We ran DFT-r2SCAN on an O atom (neighbours Ga at 1.86 Å (which has 4 O), In at 2.16 Å (5 O), Zn at 2.18 Å (4 O), In at 2.18 Å (4 O); 2.62 Å from the defect) at an O vacancy holding one H (charge +1; as H on metal; the missing O was bonded to 2 In and 1 Zn; nearest metals Zn at 1.9 Å, In at 2.1 Å, In at 2.3 Å, Ga at 3.2 Å and Ga at 3.3 Å) in a-InGaZnO4 obtained at a quenching rate of 270 K ps⁻¹ (remark: such values missed their lab check; a learned potential made the glass) and found that its quadrupole coupling C_Q of ¹⁷O is 2.94 MHz and its field-gradient asymmetry η is 0.51.